First-principles data

Calculations on Si-terminated HfSi(210) (lattice constants b < c < a) with adsorbed CH$_4$ with optB88-vdW//rev-vdW-DF2 (remark: the same calculation in rev-vdW-DF2 missed its lab check on binding energies) yield a Gibbs adsorption energy within the harmonic approximation at 200 °C and 10 Pa of 0.66 eV, a Gibbs adsorption energy within the harmonic approximation at 300 °C and 10 Pa of 0.85 eV and a Gibbs adsorption energy within the harmonic approximation at 400 °C and 10 Pa of 1.03 eV.